{"formula": "tetragonal ZrO2:Ce (P42/nmc, Ce at 12.5% of cations)", "case": "clamped to the polar phase's (001) plane at -2% biaxial strain, in its own lowest orientation, one quasi-random Zr28Ce4O64 cell", "xc": "PBEsol", "remark": "not checked against measurements", "pseudocubic short-axis length [Å]": 5.000, "middle pseudocubic lattice parameter [Å]": 5.184, "long-axis lattice parameter of the pseudocubic cell [Å]": 5.219}
{"formula": "4-cation-layer rutile (P42/mnm) TiO2(110) slab in vacuum", "case": "2×1 cell, with 1 × (O replaced by 2 F) on each face per 38 Å² cell", "xc": "r²SCAN+rVV10", "remark": "not checked against measurements", "⟨d(F–cation)⟩ for surface F bound to 1 cation [Å]": 1.75, "avg. Bader charge of surface F (1-fold cation-coordinated) [e]": -0.58, "average surface M–F_2c bond length [Å]": 1.98, "average q_Bader of surface F bound to 2 cations [e]": -0.71, "average surface M–O_2c bond length [Å]": 1.81, "average q_Bader of surface O bound to 2 cations [e]": -0.98}
{"formula": "the gas-phase dissociative electron attachment e⁻ + SO(OH)2 → SO(OH)⁻ + OH", "case": "parent molecule: sulfurous acid", "xc": "ωB97M-V//ωB97X-D3(BJ)", "remark": "not checked against measurements", "0 K thermochemical limit for the reaction [eV]": 2.13}
{"formula": "reaction CH2CH(CH)O* + O* → CH2CH(C)O* + OH* on the Mo(321) surface", "xc": "r²SCAN+rVV10//rev-vdW-DF2", "remark": "not checked against measurements", "reaction energy for separately adsorbed reactants and products [eV]": 0.05}
{"formula": "amorphous HfO2 with 6.7 OH per nm²", "case": "reaction OH* + Hacac → acac* + H2O (Hacac = acetylacetone (enol)), 1.19 nm² cell, gas at 10 Pa", "xc": "transition-state theory on HSE06-D3(BJ)//r²SCAN+rVV10", "remark": "not checked against measurements; one patch of a glass that a learned potential made", "Ea for desorption of the gaseous product (Arrhenius, 250 °C) [eV]": 0.51, "log10[k_des(product) (s⁻¹)] at 250 °C": 11.3}
{"formula": "V2AlC", "sg": "P63/mmc", "case": "Cu migration by the vacancy mechanism, on Al's site, paired with a vacancy of Al", "xc": "optB86b-vdW on r²SCAN geometries", "remark": "not checked against measurements; activation energies built on it missed their lab check", "barrier to migration parallel to the (001) plane [eV]": 0.79, "highest saddle-point energy for solute jumps, relative to the most stable solute–vacancy pair [eV]": 0.76}
{"formula": "CpH adsorbed on Si-terminated PtSi(011) (axes b < a < c)", "xc": "rev-vdW-DF2", "remark": "this method missed its lab check", "chemisorption or physisorption energy (negative if bound) [eV]": -2.18, "ΔE_form (ref. CH4(g) and H2(g)) [eV]": 3.82}
{"formula": "the reaction cyclo[CH(SiCl)CHCHCHCH]* → cyclo[CH(Si)CHCHCHCH]* + Cl* on Co/Si-terminated CoSi2(110)", "xc": "harmonic transition-state theory on RPBE//rev-vdW-DF2", "log10 k_fwd (s⁻¹) at 200 °C": 11.3, "log10 k_fwd (s⁻¹) at 300 °C": 11.9, "log10 k_fwd (s⁻¹) at 400 °C": 12.3, "log10 of the site-normalized backward rate constant in s⁻¹ at unit coverages, 300 °C": 7.7}
{"formula": "OH-terminated amorphous SiO2 (4.1 OH nm⁻²)", "case": "reaction O-H* + HfCp2Me2 → O-Hf(C5H5)2Me* + CH4 (HfCp2Me2 = bis(cyclopentadienyl)dimethylhafnium) at a full inhibitor layer of acetic acid (bound by AcOH + OH* → C2H3O2* + H2O; 3.4 per nm²), less one molecule per cell,, 1.45 nm² cell, gas at 10 Pa", "xc": "transition-state theory on optB88-vdW//r²SCAN+rVV10", "remark": "not checked against measurements; one patch of a glass that a learned potential made; the slab has a lower form; with estimated vibrations", "activation energy for reaction out of the adsorbed state from the Arrhenius equation at 250 °C [eV]": 0.61, "log10 of the first-order rate constant for reaction of the adsorbed species, in s⁻¹, at 250 °C": 6.3, "log kb (base 10, backward reaction, s⁻¹) at 250 °C": -8.1, "lg of the reactive collision probability at the surface at 250 °C": -2.7}
{"formula": "cubic AlAs", "sg": "#216", "xc": "r2SCAN", "remark": "on a k-mesh that may miss the band edges", "calculated band gap energy Eg [eV]": 1.81, "experiment": "band gap 2.17 eV (300 K)"}
{"formula": "the gas-phase reaction Co(MeCp)(chd) → Co(MeCp) + chd", "case": "chd: 1,3-cyclohexadiene", "xc": "ωB97M(2)//PBE0-D3(BJ)", "remark": "not checked against measurements; far from the other functionals", "enthalpy of bond dissociation at 298 K [kJ/mol]": 438.6}
{"formula": "atomic H adsorbed on Ru(10-15) precovered with 1.8 PhEt per nm²", "case": "1.69 nm² cell, PhEt: ethylbenzene", "xc": "rev-vdW-DF2", "total net Bader charge summed over the adsorbate atoms [e]": -0.30, "adsorption-induced work function shift Δφ [eV]": 0.02, "wavenumber of the stiffest harmonic adsorbate mode [cm⁻¹]": 1230}
{"formula": "Pca2₁ ZrO2 with 6.25% Ce on the cation sites", "case": "(001) film at +1% biaxial strain, one quasi-random Zr30Ce2O64 cell", "xc": "r²SCAN+rVV10", "mass density ρ [g/cm3]": 6.017, "effective polar phonon wavenumber [cm⁻¹]": 288}
{"formula": "the reaction Rh(Me-amd)(CO)2* + H* → Rh(CO)2* + HMe-amd* on Al/Rh-terminated RhAl(110)", "case": "HMe-amd: N,N'-dimethylacetamidine, Me-amd: N,N'-dimethylacetamidinate", "xc": "harmonic transition-state theory on RPBE//rev-vdW-DF2", "remark": "the saddle is only one stage's, and another may be higher; DFT didn't follow the whole path", "common logarithm of the rate constant of the forward reaction in s⁻¹ per site, at 200 °C and unit coverages": 2.7, "common logarithm of the rate constant of the forward reaction in s⁻¹ per site, at 300 °C and unit coverages": 4.7, "common logarithm of the rate constant of the forward reaction in s⁻¹ per site, at 400 °C and unit coverages": 6.1, "log10 of the site-normalized backward rate constant in s⁻¹ at unit coverages, 300 °C": 6.6}
{"formula": "am-InGaZnO4", "case": "In atom (bonded to 5 O; 3.93 Å from the defect) at interstitial H (charge -1; as a hydroxyl; nearest metals Ga at 2.4 Å, Zn at 2.7 Å, In at 2.7 Å, Ga at 2.9 Å and Ga at 3.0 Å)", "xc": "r2SCAN", "remark": "such values missed their lab check, which had only other elements; a learned potential made the glass; metals trap two of the electrons, and in HSE06 such forms are almost never as stable as charge +1; includes a lasting rearrangement of the glass", "¹¹⁵In C_Q [MHz]": 108, "electric field gradient asymmetry parameter": 0.77}
{"formula": "ZrZn", "sg": "Pm-3m", "xc": "optB88-vdW//rev-vdW-DF2", "remark": "not checked against measurements", "harmonic formation free energy at 200 °C [eV/atom]": -0.274, "harmonic formation free energy at 300 °C [eV/atom]": -0.269, "harmonic formation free energy at 400 °C [eV/atom]": -0.264}